When Al3AsSb2 (P3m1) is calculated with DFT-PBEsol, the elastic constant C13 is 31.93 GPa, the elastic constant C33 is 113.7 GPa, the elastic constant C44 is 27.48 GPa, the Poisson's ratio (Hill average) is 0.273, the Vickers hardness (empirical estimate) is 4.695 GPa and the longitudinal speed of sound in a polycrystal is 4.943 km/s.
When TaRhNi2 (P4/mmm) is calculated with DFT-r2SCAN, the elastic constant C13 is 182.9 GPa, the elastic constant C33 is 361.6 GPa, the elastic constant C44 is 151.1 GPa, the Poisson's ratio (Hill average) is 0.292, the longitudinal speed of sound in a polycrystal is 5.685 km/s and the transverse speed of sound in a polycrystal is 3.079 km/s.
When ordered Mg0.25Cd0.5Zn0.25Se (P3m1) is calculated with DFT-PBEsol, the elastic constant C13 is 37.12 GPa, the elastic constant C33 is 89.91 GPa, the elastic constant C44 is 14.05 GPa, the Poisson's ratio (Hill average) is 0.357, the longitudinal speed of sound in a polycrystal is 3.865 km/s and the transverse speed of sound in a polycrystal is 1.820 km/s.
We ran DFT-PBEsol on Cd3HgZn2S6 (P3m1) and found that its elastic constant C13 is 46.57 GPa, its elastic constant C33 is 114.8 GPa, its elastic constant C44 is 17.88 GPa, its Poisson's ratio (Hill average) is 0.356, its longitudinal speed of sound in a polycrystal is 4.209 km/s and its transverse speed of sound in a polycrystal is 1.988 km/s.
We ran HSE12s on ScAuAg (I4mm) and found that its elastic constant C13 is 73.18 GPa, its elastic constant C33 is 194.9 GPa, its elastic constant C44 is 56.48 GPa and its Poisson's ratio (Hill average) is 0.302.
When Ga3BN3As (P3m1) is calculated with DFT-HSE06, the elastic constant C13 is 66.99 GPa, the elastic constant C33 is 404.6 GPa, the elastic constant C44 is 90.80 GPa, the Poisson's ratio (Hill average) is 0.227, the Vickers hardness (empirical estimate) is 17.66 GPa and the longitudinal speed of sound in a polycrystal is 7.543 km/s.
We ran vdW-DF3-opt2 on BaSrCa2Bi2O (I4mm) and found that its elastic constant C13 is 21.32 GPa, its elastic constant C33 is 64.65 GPa, its elastic constant C44 is 20.48 GPa, its Poisson's ratio (Hill average) is 0.232, its longitudinal speed of sound in a polycrystal is 3.621 km/s and its transverse speed of sound in a polycrystal is 2.139 km/s.
We ran DFT-HSE06 on Ba2Au (P-3m1) and found that its elastic constant C13 is 5.46 GPa, its elastic constant C33 is 16.63 GPa, its elastic constant C44 is 3.69 GPa, its Poisson's ratio (Hill average) is 0.291, its longitudinal speed of sound in a polycrystal is 1.933 km/s and its transverse speed of sound in a polycrystal is 1.050 km/s.
We ran DFT-PBEsol on InAl5P6 (R3) and found that its elastic constant C13 is 44.38 GPa, its elastic constant C33 is 165.1 GPa, its elastic constant C44 is 34.03 GPa, its Poisson's ratio (Hill average) is 0.285, its Vickers hardness (empirical estimate) is 6.297 GPa and its longitudinal speed of sound in a polycrystal is 6.982 km/s.
We ran DFT-PBEsol on CdAgZn (P-6m2) and found that its elastic constant C13 is 49.68 GPa, its elastic constant C33 is 153.8 GPa, its elastic constant C44 is 16.83 GPa, its Poisson's ratio (Hill average) is 0.358, its longitudinal speed of sound in a polycrystal is 3.766 km/s and its transverse speed of sound in a polycrystal is 1.773 km/s.
We ran AM05 on KMg4Bi3 (P4/mmm) and found that its elastic constant C13 is 10.08 GPa, its elastic constant C33 is 36.08 GPa, its elastic constant C44 is 2.82 GPa and its Poisson's ratio (Hill average) is 0.332.
We ran DFT-PBEsol on Mg2CuAlSe4 (I-42m) and found that its elastic constant C13 is 49.79 GPa, its elastic constant C33 is 78.03 GPa, its elastic constant C44 is 24.91 GPa, its Poisson's ratio (Hill average) is 0.348, its longitudinal speed of sound in a polycrystal is 4.590 km/s and its transverse speed of sound in a polycrystal is 2.214 km/s.
We ran DFT-PBEsol on Ba2SrO3 (P-3m1) and found that its elastic constant C13 is 56.22 GPa, its elastic constant C33 is 139.1 GPa, its elastic constant C44 is 46.42 GPa, its Poisson's ratio (Hill average) is 0.278, its longitudinal speed of sound in a polycrystal is 4.875 km/s and its transverse speed of sound in a polycrystal is 2.706 km/s.
We ran DFT-PBEsol on Sr2MgAg (P4mm) and found that its elastic constant C13 is 16.87 GPa, its elastic constant C33 is 37.01 GPa, its elastic constant C44 is 14.76 GPa, its Drude plasma energy (mean over directions) is 3.675 eV, its Drude plasma energy (in the basal plane) is 3.611 eV and its Drude plasma energy (along c) is 3.798 eV.
We ran DFT-r2SCAN on Au2NiGa (P4/mmm) and found that its elastic constant C13 is 149.6 GPa, its elastic constant C33 is 179.6 GPa, its elastic constant C44 is 55.93 GPa, its Poisson's ratio (Hill average) is 0.405, its longitudinal speed of sound in a polycrystal is 3.733 km/s and its transverse speed of sound in a polycrystal is 1.490 km/s.
When ordered Cs0.5Rb0.5AgTe (P-3m1) is calculated with DFT-PBEsol, the elastic constant C13 is 11.02 GPa, the elastic constant C33 is 29.33 GPa, the elastic constant C44 is 11.87 GPa, the Poisson's ratio (Hill average) is 0.261, the longitudinal speed of sound in a polycrystal is 2.936 km/s and the transverse speed of sound in a polycrystal is 1.671 km/s.
We ran DFT-PBEsol on AlPS4 (I-4) and found that its elastic constant C13 is 23.11 GPa, its elastic constant C33 is 40.57 GPa, its elastic constant C44 is 26.71 GPa, its Poisson's ratio (Hill average) is 0.225, its longitudinal speed of sound in a polycrystal is 4.428 km/s and its transverse speed of sound in a polycrystal is 2.638 km/s.
We ran DFT-HSE06 on FeRhAl2 (P4/mmm) and found that its elastic constant C13 is 107.4 GPa, its elastic constant C33 is 374.1 GPa, its elastic constant C44 is 135.4 GPa, its largest spin moment on one atom is 0.505 μB, its Poisson's ratio (Hill average) is 0.213 and its longitudinal speed of sound in a polycrystal is 7.164 km/s.
We ran BEEF-vdW on ordered KAl0.5Ga0.5Te2 (I-42m) and found that its elastic constant C13 is 8.03 GPa, its elastic constant C33 is 56.70 GPa, its elastic constant C44 is 10.72 GPa, its Poisson's ratio (Hill average) is 0.244, its longitudinal speed of sound in a polycrystal is 2.887 km/s and its transverse speed of sound in a polycrystal is 1.679 km/s.
We ran HSEsol on CsRb3Se2 (P-4m2) and found that its elastic constant C13 is 10.12 GPa, its elastic constant C33 is 26.40 GPa, its elastic constant C44 is 5.62 GPa, its Poisson's ratio (Hill average) is 0.315, its longitudinal speed of sound in a polycrystal is 2.640 km/s and its transverse speed of sound in a polycrystal is 1.373 km/s.
When WPdNi2 (I-4m2) is calculated with DFT-PBEsol, the elastic constant C13 is 207.6 GPa, the elastic constant C33 is 397.4 GPa, the elastic constant C44 is 141.8 GPa, the Poisson's ratio (Hill average) is 0.330, the longitudinal speed of sound in a polycrystal is 5.501 km/s and the transverse speed of sound in a polycrystal is 2.769 km/s.
We ran DFT-PBEsol on Mn2FeAl3 (P4/mmm) and found that its elastic constant C13 is 134.4 GPa, its elastic constant C33 is 207.0 GPa, its elastic constant C44 is 140.0 GPa, its largest spin moment on one atom is 2.052 μB, its Poisson's ratio (Hill average) is 0.255 and its longitudinal speed of sound in a polycrystal is 7.245 km/s.
We ran DFT-PBEsol on Hf2WIn (P4/mmm) and found that its elastic constant C13 is 110.3 GPa, its elastic constant C33 is 162.5 GPa, its elastic constant C44 is 85.32 GPa, its Poisson's ratio (Hill average) is 0.297, its longitudinal speed of sound in a polycrystal is 4.041 km/s and its transverse speed of sound in a polycrystal is 2.172 km/s.
We ran DFT-PBEsol on ordered Mg0.2Cd0.4Zn0.4Te (R3m) and found that its elastic constant C13 is 27.84 GPa, its elastic constant C33 is 78.11 GPa, its elastic constant C44 is 12.80 GPa, its Poisson's ratio (Hill average) is 0.335, its longitudinal speed of sound in a polycrystal is 3.441 km/s and its transverse speed of sound in a polycrystal is 1.715 km/s.
We ran DFT-PBEsol on ScHfZnIn (P4mm) and found that its elastic constant C13 is 89.93 GPa, its elastic constant C33 is 107.5 GPa, its elastic constant C44 is 70.97 GPa, its Drude plasma energy (mean over directions) is 2.837 eV, its Drude plasma energy (in the basal plane) is 3.015 eV and its Drude plasma energy (along c) is 2.445 eV.
We ran AM05 on Ba2SeH2 (I4/mmm) and found that its elastic constant C13 is 19.66 GPa, its elastic constant C33 is 60.23 GPa, its elastic constant C44 is 12.01 GPa, its Poisson's ratio (Hill average) is 0.294, its longitudinal speed of sound in a polycrystal is 3.386 km/s and its transverse speed of sound in a polycrystal is 1.827 km/s.
When HfIrCu2 (P4/mmm) is calculated with DFT-PBEsol, the elastic constant C13 is 155.2 GPa, the elastic constant C33 is 224.4 GPa, the elastic constant C44 is 81.54 GPa, the Drude plasma energy (mean over directions) is 4.684 eV, the Drude plasma energy (in the basal plane) is 5.234 eV and the Drude plasma energy (along c) is 3.322 eV.
When Ti2NbBi (P4/mmm) is calculated with HSE12s, the elastic constant C13 is 81.25 GPa, the elastic constant C33 is 267.1 GPa, the elastic constant C44 is 64.79 GPa, the Poisson's ratio (Hill average) is 0.284, the longitudinal speed of sound in a polycrystal is 5.065 km/s and the transverse speed of sound in a polycrystal is 2.780 km/s.
We ran DFT-PBEsol on NbZn2Ga (P4/mmm) and found that its elastic constant C13 is 88.04 GPa, its elastic constant C33 is 239.7 GPa, its elastic constant C44 is 97.13 GPa, its Poisson's ratio (Hill average) is 0.242, its longitudinal speed of sound in a polycrystal is 5.616 km/s and its transverse speed of sound in a polycrystal is 3.275 km/s.
We ran DFT-PBEsol on MgZr2N (R3m) and found that its elastic constant C13 is 60.68 GPa, its elastic constant C33 is 168.7 GPa, its elastic constant C44 is 38.80 GPa, its Drude plasma energy (mean over directions) is 3.721 eV, its Drude plasma energy (in the basal plane) is 3.888 eV and its Drude plasma energy (along c) is 3.362 eV.
When Pb4CdSTe4 (R3m) is calculated with DFT-PBEsol, the elastic constant C13 is 38.97 GPa, the elastic constant C33 is 67.45 GPa, the elastic constant C44 is 26.38 GPa, the Poisson's ratio (Hill average) is 0.317, the longitudinal speed of sound in a polycrystal is 3.082 km/s and the transverse speed of sound in a polycrystal is 1.594 km/s.
When Ti3Pt3Ge2Pb (I-4m2) is calculated with DFT-PBEsol, the elastic constant C13 is 128.5 GPa, the elastic constant C33 is 209.7 GPa, the elastic constant C44 is 70.55 GPa, the Poisson's ratio (Hill average) is 0.335, the longitudinal speed of sound in a polycrystal is 4.618 km/s and the transverse speed of sound in a polycrystal is 2.298 km/s.